Computed values

CH3OH* dissociation into CH3* and OH* on Mo(110) with 7.1 preadsorbed CO per nm², 1.12 nm² cell
functional: harmonic transition-state theory on RPBE//rev-vdW-DF2
remark: a lower path, on which other bonds change too, may exist
log10 of the forward rate constant in s⁻¹ at 200 °C: -0.3
log10 of the forward rate constant in s⁻¹ at 300 °C: 2.2
log10 of the forward rate constant in s⁻¹ at 400 °C: 4.0
common logarithm of the rate constant of the back reaction in s⁻¹ per site, at 300 °C and unit coverages: -9.2